Simulation summary

When CoNi$_2$Ga in P4/mmm is calculated with SCAN+rVV10 (remark: doubtful: it includes the strain energy of another functional's geometry), the Co$_3$Ga–Ni$_3$Ga mixing energy (Pm$\bar{3}$m endmembers as reference) is -26.44 meV per atom.